hybrid DFT (HSE06) predicts that orthorhombic plutonium cobalt carbide PuCoC₂ in #38 has a density of states within about 0.2 eV of the Fermi level of 0.076 states/eV per atom, a spin polarisation near the Fermi level of 81.78 % and a largest spin moment on one atom of 4.528 μB.
hybrid DFT (HSE06) predicts that an iodine dopant on a sulfur site in rhombohedral gallium sulfide GaS in #166 (on 1 of 14 sublattice sites) (remark: doubtful: it includes the strain energy of another functional's geometry) has a substitution energy of 2.66 eV.
hybrid DFT (HSE06) predicts that a (110)-oriented surface of orthorhombic titanium zinc oxide Ti₂ZnO in #63 (8.7 Å thin film) has a density of states within about 0.2 eV of the Fermi level of 0.426 states/eV per atom.
MS0 predicts that tetragonal SrHfPt intermetallic in #129 has a density of states within about 0.2 eV of the Fermi level of 0.819 states/eV per atom.
HISS predicts that a (010)-oriented surface of orthorhombic BiAsS₃ in #62 (7.5 Å thin film) has a computed band gap of 2.08 eV.
DFT (r2SCAN) predicts that the (10-10) surface of Sc3Rh4Cu in R-3m (6.4 Å film) has a density of states within about 0.2 eV of the Fermi level of 0.522 states/eV per atom.
hybrid DFT (HSE06) gives the (010) surface of PdCu4 in C2/m (3.7 Å film) (remark: doubtful: the k-mesh, or the interpolation on it, may be too coarse) a work function of 4.65 eV.
PET-OMat-S (machine-learned potential) predicts that monoclinic Ba₂Mg₆In intermetallic in #12 has a shear modulus (Hill average) of 10.99 GPa, a Young's modulus (Hill average) of 28.86 GPa, a Poisson's ratio (Hill average) of 0.313, a longitudinal speed of sound in a polycrystal of 3.527 km/s, a transverse speed of sound in a polycrystal of 1.841 km/s and an elastic Debye temperature of 196.4 K.
DFT-LDA predicts that a neutral native germanium interstitial in hexagonal Nb₅Ge₃ (32-atom supercell) has a density of states within about 0.4 eV of the Fermi level of 0.616 states/eV per atom.
hybrid DFT (HSE06) gives trigonal Ni₂CuIn₂ intermetallic in #164 a computed band gap of 0.00 eV.
hybrid DFT (HSE06) gives the (001) surface of LaIrGe in P213 (12.9 Å film) a work function of 3.46 eV.
DFT-LDA predicts that a lutetium dopant on a tin site (site 1 of 2) in rhombohedral tin sulfide SnS₂ in #166 (on 1 of 12 sublattice sites) has a computed widest gap near the Fermi level of 0.979 eV and a computed gap between filled and empty levels of 0.000 eV. In the lab, undoped SnS2 (CdI2 type, P-3m1) shows a band gap of 2.22 eV (single crystal, 300 K, indirect, allowed transitions, optical absorption).
hybrid DFT (HSE06) predicts that a germanium dopant on an antimony site in hexagonal Ti₂PSb in #194 (on 1 of 8 sublattice sites) has a density of states within about 0.4 eV of the Fermi level of 0.363 states/eV per atom.
DFT (r2SCAN) predicts that a (100)-oriented surface of tetragonal Cd₅S₄Se in #82 (9.3 Å thin film) has an ionization energy of 5.99 eV.
PET-OMat-S (machine-learned potential) predicts that a magnesium dopant on a molybdenum site in trigonal molybdenum carbide Mo₂C in #162 (on 1 of 18 sublattice sites) has a substitution energy of 0.92 eV.
DFT (r2SCAN) gives In substituting for Ga (5-fold site) in LaGa6 in P4/nbm (1 in 24) a substitution energy of 0.41 eV.
HISS predicts that a (110)-oriented surface of tetragonal MgPt₈ intermetallic in #139 (17.6 Å thin film) has a computed band gap of 0.00 eV.
DFT (r2SCAN) predicts that the (11-20) surface of SrCaAu2Ga2 in P-3m1 (6.8 Å film) has a work function of 3.41 eV.
MS-B86bl gives orthorhombic cesium rubidium gold phosphide CsRbAuP in #40 an electron effective mass of 0.48 electron masses.
DFT (r2SCAN) predicts that W2Mo2Ir3Pt in Pmm2 has a lattice constant a of 4.448 Å, a lattice constant b of 5.513 Å and a lattice constant c of 4.856 Å.
DFT (r2SCAN) gives a neutral In vacancy in In2STe2 in Fdd2 (30-atom cell) a net spin moment of the cell of 1 μB and a largest spin moment on one atom of 0.322 μB.
HSE03 gives a (100)-oriented surface of orthorhombic Ag₃PTe₄ in #31 (8.6 Å thin film) an electron affinity of 3.33 eV.
DFT (r2SCAN) predicts that monoclinic tantalum nickel silicide Ta₂NiSi₂ in #12 has an elastic Debye temperature of 487.5 K.
hybrid DFT (HSE06) predicts that a bismuth dopant on a strontium site (12-fold site) in Ruddlesden–Popper Sr₃Ti₂O₇ (on 1 of 6 sublattice sites) has a computed gap between filled and empty levels of 0.000 eV.